A (1 0 0)-oriented surface of ZrTiZnGa (I-4m2, #119) (film thickness 8.3 Å) was studied in vdW-DF2, where its WF equals 4.2 eV. V4CuAgGa2 (Pm, #6) was studied in MACE-MPA-0 (machine-learned potential), where its v_t (polycrystal) equals 2.244 km s⁻¹ and its θ_D from elastic constants equals 311.2 K. Within r2SCAN+D3(BJ)-ATM, a (1 0 0)-oriented surface of Pd2AuAg2In2 (C2/m, #12) (film thickness 9.1 Å) is found to have a density of states N(E) averaged over approximately E_F ± 0.2 eV of 0.390 states/eV per atom. A (10-10)-oriented surface of PtNi2Al3 (P-3m1, #164) (film thickness 7.2 Å) was studied in MACE-MPA-0 (machine-learned potential), where its surface energy γ equals 1.5 J m⁻². Within r2SCAN+SOC, the point defect Ru_{Ir} in TiIr2Al (I4/mmm, #139) (sublattice concentration 1/16) is found to have a substitution energy of 0.3 eV. Within hybrid DFT (HSE06), In substituting for Zn in AuCu2Zn (P4/mmm) (1 in 8) is found to have a density of states N(E) averaged over approximately E_F ± 0.4 eV of 0.243 states/eV per atom. Within vdW-DF, a (0 1 0)-oriented surface of V4Pd (Fmmm, #69) (film thickness 6.4 Å) is found to have a WF of 4.5 eV. The (001) surface of Ba3Cu2Si4 (C2/m) (8.7 Å film) was studied in DFT (PBEsol), where its surface energy γ equals 0.9 J m⁻².